* orthorhombic ordered Mg0.5Zn0.5S (Pmn21): HSE06 hybrid DFT calculated smallest direct band-gap energy Eg,dir 3.85 eV, D_calc 3.00 g/cm3, formation energy with respect to competing phases 17 meV atom⁻¹
* TlTaO3 (Pm-3m): r2SCANh calculated smallest direct band-gap energy Eg,dir 1.49 eV, calculated band gap with SOC 1.34 eV, D_calc 10.95 g/cm3, formation energy with respect to competing phases 105 meV atom⁻¹
* monoclinic Li3Ti4PdPt3In3Sn (Cm): HSE06 hybrid DFT calculated smallest direct band-gap energy Eg,dir 1.23 eV
* 1T-GeS2: HSE06 hybrid DFT calculated smallest direct band-gap energy Eg,dir 2.00 eV
* triclinic Ni4TaNb4Sb3O24 (P1): r2SCAN+U calculated smallest direct band-gap energy Eg,dir 3.07 eV
* perovskite SrHfS3 (Pnma): HSE06 hybrid DFT calculated smallest direct band-gap energy Eg,dir 2.31 eV
* orthorhombic BaTb2PdO5 (Pnma): DFT (PBEsol) (remark: 4f levels left out) calculated smallest direct band-gap energy Eg,dir 1.75 eV
* orthorhombic LiAgBi2O4 (Iba2): HSE06 hybrid DFT calculated smallest direct band-gap energy Eg,dir 2.40 eV
* TiTaO3N (P21): r2SCANh calculated smallest direct band-gap energy Eg,dir 3.29 eV, calculated band gap with SOC 3.24 eV, D_calc 7.41 g/cm3, formation energy with respect to competing phases 71 meV atom⁻¹
* cubic Ag3Sn5P6 (I-43m): HSE06 hybrid DFT calculated smallest direct band-gap energy Eg,dir 1.02 eV
* chalcopyrite BeSiAs2: r2SCAN meta-GGA calculated smallest direct band-gap energy Eg,dir 1.33 eV
* Mg5Ge2N6 (Pmma): HSE06 hybrid DFT calculated smallest direct band-gap energy Eg,dir 2.71 eV, calculated band gap with SOC 2.71 eV, D_calc 3.81 g/cm3, formation energy with respect to competing phases 107 meV atom⁻¹
* NdGdO3 (Pna21): HSE06 hybrid DFT (remark: 4f levels left out) calculated smallest direct band-gap energy Eg,dir 5.67 eV
* trigonal Lu2ZnS4 (P3m1): HSE06 hybrid DFT calculated smallest direct band-gap energy Eg,dir 1.96 eV, calculated band gap with SOC 1.91 eV [lab value: Lu2ZnS4 (olivine type, Pnma): band gap 3.7 eV]
* ZnGaSnAs3 (C2221): HSE06 hybrid DFT calculated smallest direct band-gap energy Eg,dir 0.89 eV
* triclinic Sn(NH3)BrCl (P1): HSE06 hybrid DFT calculated smallest direct band-gap energy Eg,dir 3.74 eV